First-principles data

1. MoCo3Si2Ge2 in P1: r2SCAN mean distance from Ge to its 13 nearest neighbours 2.687 Å